Computed values

compound; case; theory; remark; result
bare WC(0001), ending in W; ordered monolayer of the amine C4H11N (R-NH2 → RNH2*, R = butyl), 1-molecule cell, 4.55 molecules/nm²; optB88-vdW on rev-vdW-DF2 geometries; not checked against measurements; reaction energy per molecule relative to the uncoated surface and gas-phase molecules (negative = favorable) -1.50 eV
clean Ir(111) single-crystal surface; ordered monolayer of the amine C18H39N (R-NH2 → RNH2*, R = octadecyl), 2-molecule cell, 4.49 molecules/nm²; BEEF-vdW on rev-vdW-DF2 geometries; "not checked against measurements; a thicker slab probably binds a little more strongly"; reaction energy per molecule relative to the uncoated surface and gas-phase molecules (negative = favorable) -1.82 eV
hydroxylated rutile SnO2(110), with 4.7 terminal OH and 4.7 bridging OH per nm²; ordered monolayer of the silanetriol C10H7F17O3Si (O-H* + R-Si(OH)3 → O-Si(OH)2R* + H2O, R = 1H,1H,2H,2H-perfluorodecyl), 3.11 molecules per nm², 2 per cell; r2SCAN+rVV10 on rev-vdW-DF2 geometries; "not checked against measurements; sensitive to the slab's thickness; the silanes aren't cross-linked"; reaction energy per molecule relative to the uncoated surface and gas-phase molecules (negative = favorable) -1.41 eV
clean Pt(111) single-crystal surface; ordered monolayer of the phosphonic acid C6H2F5O3P (R-PO(OH)2 → RPO3H* + ½ H2, R = pentafluorophenyl), 2-molecule cell, 3.75 molecules/nm²; rev-vdW-DF2; "not checked against measurements; includes a rearrangement of the surface"; "reaction energy per molecule relative to the uncoated surface and gas-phase molecules (negative = favorable) -1.19 eV; area-normalised energy of reaction between the uncoated substrate and the vapour (negative when exothermic) -4.5 eV/nm²"
bare α-Al2O3(0001); ordered monolayer of the phosphonic acid C11H26NO3P (R-PO(OH)2 → RPO3H* + H*, R = 11-aminoundecyl, H* on a surface anion), 5.11 molecules per nm², 1 per cell; BEEF-vdW on rev-vdW-DF2 geometries; "not checked against measurements; protons moved, so the layer isn't quite the equation's product; includes a rearrangement of the surface"; reaction energy per molecule relative to the uncoated surface and gas-phase molecules (negative = favorable) -3.40 eV
clean wurtzite ZnO(10-10); ordered monolayer of the alcohol C18H38O (R-OH → RO* + H*, R = octadecyl, H* on a surface anion), 3-molecule cell, 4.47 molecules/nm²; rev-vdW-DF2; "not checked against measurements; protons moved, so the layer isn't quite the equation's product"; "reaction energy per molecule relative to the uncoated surface and gas-phase molecules (negative = favorable) -2.84 eV; area-normalised energy of reaction between the uncoated substrate and the vapour (negative when exothermic) -12.7 eV/nm²"
bare m-ZrO2(-111) surface; ordered monolayer of C6H6O (R-OH → RO* + H*, R = phenyl, H* on a surface anion), 1-molecule cell, 2.25 molecules/nm²; r2SCAN+rVV10 on rev-vdW-DF2 geometries; not checked against measurements; reaction energy per molecule relative to the uncoated surface and gas-phase molecules (negative = favorable) -2.25 eV
clean Ni(111) single-crystal surface; ordered monolayer of the sulfonic acid C4H10O3S (R-SO3H → RSO3* + ½ H2, R = butyl), 1-molecule cell, 4.81 molecules/nm²; r2SCAN+rVV10 on rev-vdW-DF2 geometries; not checked against measurements; "reaction energy per molecule relative to the uncoated surface and gas-phase molecules (negative = favorable) -1.77 eV; bare-surface work function Φ0 5.00 eV"
clean Pd(111) single-crystal surface; ordered monolayer of the thiol C6H6S (R-SH → RS* + ½ H2, R = phenyl), 2-molecule cell, 5.09 molecules/nm²; rev-vdW-DF2; "not checked against measurements; r2SCAN+rVV10's magnetism here may be an artefact"; "reaction energy per molecule relative to the uncoated surface and gas-phase molecules (negative = favorable) -1.63 eV; area-normalised energy of reaction between the uncoated substrate and the vapour (negative when exothermic) -8.3 eV/nm²; bare-surface work function Φ0 5.59 eV"
bare TiO2(110) in the rutile structure; ordered monolayer of the thiol C6HF5S (R-SH → RS* + H*, R = pentafluorophenyl, H* on a surface anion), 2-molecule cell, 2.09 molecules/nm²; rev-vdW-DF2; "not checked against measurements; sensitive to the slab's thickness"; "reaction energy per molecule relative to the uncoated surface and gas-phase molecules (negative = favorable) -1.29 eV; area-normalised energy of reaction between the uncoated substrate and the vapour (negative when exothermic) -2.7 eV/nm²"
bare Ta(110); ordered monolayer of the alkyne C10H18 (R-C≡CH → RCC* + ½ H2, R = octyl), 5.21 molecules per nm², 2 per cell; rev-vdW-DF2; not checked against measurements; "reaction energy per molecule relative to the uncoated surface and gas-phase molecules (negative = favorable) -4.34 eV; area-normalised energy of reaction between the uncoated substrate and the vapour (negative when exothermic) -22.6 eV/nm²; bare-surface work function Φ0 5.00 eV"
bare RuAl(110); ordered monolayer of the carboxylic acid C13H10O2 (R-COOH → RCOO* + ½ H2, R = biphenyl-4-yl), 3.19 molecules per nm², 2 per cell; BEEF-vdW on rev-vdW-DF2 geometries; "not checked against measurements; r2SCAN+rVV10's magnetism here may be an artefact"; "reaction energy per molecule relative to the uncoated surface and gas-phase molecules (negative = favorable) -1.33 eV; bare-surface work function Φ0 4.91 eV"
bare (10-10) surface of AlN; ordered monolayer of the phosphonic acid C6H6F9O3P (R-PO(OH)2 → RPO3H* + H*, R = 1H,1H,2H,2H-perfluorohexyl, H* on a surface anion), 2-molecule cell, 2.59 molecules/nm²; optB88-vdW on rev-vdW-DF2 geometries; "not checked against measurements; protons moved, so the layer isn't quite the equation's product"; reaction energy per molecule relative to the uncoated surface and gas-phase molecules (negative = favorable) -7.27 eV
bare Ru(0001); ordered monolayer of the thiol C6HF5S (R-SH → RS* + ½ H2, R = pentafluorophenyl), 3.17 molecules per nm², 2 per cell; rev-vdW-DF2; "not checked against measurements; a ring has leant over, and binds through its carbons"; "reaction energy per molecule relative to the uncoated surface and gas-phase molecules (negative = favorable) -2.62 eV; area-normalised energy of reaction between the uncoated substrate and the vapour (negative when exothermic) -8.3 eV/nm²"
hexagonal La2O3, clean (0001) surface; ordered monolayer of the amine C12H27N (R-NH2 → RNH2*, R = dodecyl), 2-molecule cell, 4.99 molecules/nm²; r2SCAN+rVV10 on rev-vdW-DF2 geometries; not checked against measurements; reaction energy per molecule relative to the uncoated surface and gas-phase molecules (negative = favorable) -1.40 eV
bare (100) surface of ZrN; ordered monolayer of the carboxylic acid C19H38O2 (R-COOH → RCOO* + ½ H2, R = octadecyl), 1-molecule cell, 3.18 molecules/nm²; BEEF-vdW on rev-vdW-DF2 geometries; not checked against measurements; "reaction energy per molecule relative to the uncoated surface and gas-phase molecules (negative = favorable) -3.79 eV; bare-surface work function Φ0 2.71 eV"
bare TiN(100); ordered monolayer of the alcohol C12H26O (R-OH → RO* + ½ H2, R = dodecyl), 4.48 molecules per nm², 2 per cell; BEEF-vdW on rev-vdW-DF2 geometries; not checked against measurements; "reaction energy per molecule relative to the uncoated surface and gas-phase molecules (negative = favorable) -1.95 eV; bare-surface work function Φ0 3.14 eV"
bare (10-10) surface of GaN; ordered monolayer of the carboxylic acid C13H23F3O2 (R-COOH → RCOO* + H*, R = 12,12,12-trifluorododecyl, H* on a surface anion), 1-molecule cell, 3.04 molecules/nm²; optB88-vdW on rev-vdW-DF2 geometries; not checked against measurements; reaction energy per molecule relative to the uncoated surface and gas-phase molecules (negative = favorable) -4.90 eV
bare Re(0001); ordered monolayer of the carboxylic acid C11H5F17O2 (R-COOH → RCOO* + ½ H2, R = 1H,1H,2H,2H-perfluorodecyl), 2.54 molecules per nm², 1 per cell; rev-vdW-DF2; not checked against measurements; "reaction energy per molecule relative to the uncoated surface and gas-phase molecules (negative = favorable) -1.94 eV; area-normalised energy of reaction between the uncoated substrate and the vapour (negative when exothermic) -4.9 eV/nm²; bare-surface work function Φ0 5.28 eV"
clean Al(111) single-crystal surface; ordered monolayer of the thiol C4H10S (R-SH → RS* + ½ H2, R = butyl), 2-molecule cell, 4.15 molecules/nm²; optB88-vdW on rev-vdW-DF2 geometries; "not checked against measurements; a thicker slab binds a little more weakly"; reaction energy per molecule relative to the uncoated surface and gas-phase molecules (negative = favorable) -1.63 eV
bare (110) surface of RuO2; ordered monolayer of the carboxylic acid C9H18O2 (R-COOH → RCOO* + H*, R = octyl, H* on a surface anion), 2-molecule cell, 5.1 molecules/nm²; BEEF-vdW on rev-vdW-DF2 geometries; "not checked against measurements; r2SCAN+rVV10's magnetism here may be an artefact; not every molecule is bonded to the surface; protons moved, so the layer isn't quite the equation's product; without spin, though the layer may be magnetic"; reaction energy per molecule relative to the uncoated surface and gas-phase molecules (negative = favorable) -1.93 eV
bare GeO2(110) in the rutile structure; ordered monolayer of the carboxylic acid C5H10O2 (R-COOH → RCOO* + H*, R = butyl, H* on a surface anion), 3-molecule cell, 4.2 molecules/nm²; r2SCAN+rVV10 on rev-vdW-DF2 geometries; "not checked against measurements; sensitive to the slab's thickness; protons moved, so the layer isn't quite the equation's product"; reaction energy per molecule relative to the uncoated surface and gas-phase molecules (negative = favorable) -2.31 eV
clean Mo(110) single-crystal surface; ordered monolayer of the phosphonic acid C11H26NO3P (R-PO(OH)2 → RPO3H* + ½ H2, R = 11-aminoundecyl), 1-molecule cell, 4.77 molecules/nm²; BEEF-vdW on rev-vdW-DF2 geometries; not checked against measurements; "reaction energy per molecule relative to the uncoated surface and gas-phase molecules (negative = favorable) -3.09 eV; bare-surface work function Φ0 4.79 eV"
bare (110) surface of NiAl; ordered monolayer of the alkyne C20H38 (R-C≡CH → RCC* + ½ H2, R = octadecyl), 1-molecule cell, 4.33 molecules/nm²; r2SCAN+rVV10 on rev-vdW-DF2 geometries; not checked against measurements; "reaction energy per molecule relative to the uncoated surface and gas-phase molecules (negative = favorable) -2.94 eV; bare-surface work function Φ0 4.90 eV"
α-quartz SiO2(0001) slab with a geminal hydroxyl coverage of 9.7 OH/nm²; ordered monolayer of the aminosilane C15H36N2Si (O-H* + R-SiMe2(NMe2) → O-SiMe2R* + HNMe2, R = 11-aminoundecyl), 2-molecule cell, 2.44 molecules/nm²; r2SCAN+rVV10 on rev-vdW-DF2 geometries; not checked against measurements; reaction energy per molecule relative to the uncoated surface and gas-phase molecules (negative = favorable) -1.23 eV
clean Au(111) single-crystal surface; ordered monolayer of the carboxylic acid C7H6O2 (R-COOH → RCOO* + ½ H2, R = phenyl), 2-molecule cell, 4.58 molecules/nm²; BEEF-vdW on rev-vdW-DF2 geometries; "not checked against measurements; without the herringbone reconstruction"; "reaction energy per molecule relative to the uncoated surface and gas-phase molecules (negative = favorable) 0.23 eV; bare-surface work function Φ0 5.38 eV"
clean Rh(111) single-crystal surface; ordered monolayer of the carboxylic acid C13H23F3O2 (R-COOH → RCOO* + ½ H2, R = 12,12,12-trifluorododecyl), 1-molecule cell, 4.02 molecules/nm²; BEEF-vdW on rev-vdW-DF2 geometries; not checked against measurements; "reaction energy per molecule relative to the uncoated surface and gas-phase molecules (negative = favorable) -1.48 eV; bare-surface work function Φ0 5.36 eV"
bare Cu(110); ordered monolayer of the amine C4H11N (R-NH2 → RNH2*, R = butyl), 4.46 molecules per nm², 2 per cell; rev-vdW-DF2; "not checked against measurements; a thicker slab binds a little more weakly"; "reaction energy per molecule relative to the uncoated surface and gas-phase molecules (negative = favorable) -1.04 eV; area-normalised energy of reaction between the uncoated substrate and the vapour (negative when exothermic) -4.6 eV/nm²"